DFT results

[PBE+D3] calcite calcium carbonate (remark: of the electrons alone, at long wavelengths): refractive index n = 1.66, Δn = 0.190 [measured: refractive index 1.63 (powder, filler pigment), size of the birefringence 0.172 (calcite, optically negative)]
[G₀W₀@r²SCAN, plus r²SCAN's shift by spin-orbit coupling] sillenite-type bismuth silicon oxide, on the r2SCAN structure: theoretical smallest valence-to-conduction band separation at the same k-point = 3.73 eV